{"formula": "UHf3C4", "sg": "Cmmm", "case": "(201) surface", "xc": "RPBE", "adsorption energy of N by RPBE [eV]": -0.71}
{"formula": "Na2Ba9Sn3O4 (sodium barium tin oxide)", "sg": "Cmmm", "case": "(021) face", "xc": "RPBE", "adsorption energy of N by RPBE [eV]": -0.02}
{"formula": "Zr3Ru4Bi", "sg": "P4/mmm", "case": "(001) surface", "xc": "RPBE", "adsorption energy of N by RPBE [eV]": -0.69}
{"formula": "Ti2Mo2N3 (titanium molybdenum nitride)", "sg": "Cmmm", "case": "(201) face", "xc": "RPBE", "adsorption energy of N by RPBE [eV]": -1.63}